- lone Cr adatom on a suspended 1H-MoS₂ sheet, one layer thick, strained 4% in biaxial tension, with two nearest S vacancies on opposite surfaces, at the energy maximum along the penetration reaction coordinate: r2SCAN+rVV10 distance from the sheet's mid-plane 0.00 Å, Bader charge of Cr 0.29 e, Hirshfeld moment of Cr 3.03 μB, net spin moment 2 μB, shortest Cr-Mo distance 2.36 Å, deformation energy of the sheet 1.83 eV
- isolated Br atom on free-standing pristine single-layer 1H-WSe₂, at the landing position: r2SCAN+rVV10 distance from the sheet's mid-plane 4.30 Å, Bader charge of Br -0.33 e, magnetic moment in the PAW sphere of Br 0.38 μB, shortest distance from the guest Br to the sheet's Se 2.75 Å, largest displacement of an atom of the sheet 0.06 Å, net spin moment 1 μB
- single Se atom on free-standing h-BN (monolayer), four-atom vacancy of one N and its three neighbours, 6 rim–H terminations, activated complex for permeation: r2SCAN+rVV10 distance from the sheet's mid-plane 0.13 Å, Bader charge of Se -0.24 e, magnetic moment in the PAW sphere of Se 0.00 μB, shortest distance from the guest Se to the sheet's N 1.99 Å, largest displacement of an atom of the sheet 0.99 Å, deformation energy of the sheet 1.67 eV
- single chlorine atom on a pristine suspended graphene membrane, activated complex for permeation: r2SCAN+rVV10 (remark: bonds of the sheet break open) distance from the sheet's mid-plane 0.55 Å, Bader charge of Cl -0.10 e, magnetic moment in the PAW sphere of Cl 0.08 μB, shortest distance from the guest Cl to the sheet's C 1.65 Å, largest displacement of an atom of the sheet 2.75 Å, deformation energy of the sheet 14.86 eV